DFT results

formula	space group	case	method	remark	result
ordered Sc₀.₂₅Al₀.₇₅N	P3m1	-3% biaxial strain in the (0001) plane	HSE06 hybrid DFT	-	calculated lowest direct bandgap 4.098 eV
MnRhPtSn	F4̄3m	-	HSE06 hybrid DFT	-	N(E) within ~0.2 eV of EF 0.508 states/eV per atom; degree of spin polarisation around EF -41.42 %; maximum local spin moment 4.390 Bohr magnetons
TiCu₂Al₂	I4/mmm	-	HSE06 hybrid DFT	without LO-TO splitting	top zone-centre optical mode 319 1/cm
Ga₂SeS₂	Cm	-	DFT-LDA	-	volume 23.5 Å^3/atom
Tl₃VSe₂S₂	Fmm2	-	HSE06 hybrid DFT	-	volume 29.2 Å^3/atom
orthorhombic Cu₂GeSe₃	Imm2	+1% biaxial strain in the (001) plane	PET-MAD-S 1.6 (machine-learned potential)	-	lowest Γ-point phonon frequency excluding acoustic modes (imaginary reported as negative) 55.18 1/cm
ordered Sn₀.₅Si₀.₅P	I4̄2d	-	HISS	-	volume 21.3 Å^3/atom
MgZrNi₂	Amm2	-	WC	doubtful	average Fermi velocity 2.944 10⁵ m/s
La₂Cu₂Zn	Immm	-	r2SCAN meta-GGA	-	formation energy per atom -0.22 eV atom⁻¹
ZrPd₈	I4/mmm	-	DFT (PBEsol)	-	N(E) within ~0.4 eV of EF 0.893 states/eV per atom; G_VRH 67.89 GPa; Hill-averaged Young's modulus 182.8 GPa; stiffness matrix element C11 313.2 GPa; stiffness matrix element C12 110.8 GPa; stiffness matrix element C13 171.4 GPa
SrSnSO6	P312	-	DFT (PBEsol)	-	formation energy per atom -1.72 eV atom⁻¹
Nb₃AlC	Pm3̄m	-	HSE06 hybrid DFT	-	N(E) within ~0.2 eV of EF 0.913 states/eV per atom
La₂LiCuSi₂	P6̄m2	-	HSE06 hybrid DFT	-	N(E) within ~0.2 eV of EF 0.132 states/eV per atom; G_VRH 49.80 GPa; Hill-averaged Young's modulus 120.9 GPa; stiffness matrix element C11 148.1 GPa; stiffness matrix element C12 34.15 GPa; stiffness matrix element C13 42.78 GPa
SrGa₂	P6/mmm	on the lattice of LaGa2	DFT (PBEsol)	-	bulk resistivity at room temperature 45.2 μΩ cm
Ga₆AlP₃As₄	R3m	-	r2SCAN meta-GGA	-	electron effective mass 0.20 m_e
YNiSb	P6₃/mmc	on the lattice of YNiAs	DFT-LDA	-	N(E) within ~0.2 eV of EF 0.457 states/eV per atom; maximum local spin moment 0.000 Bohr magnetons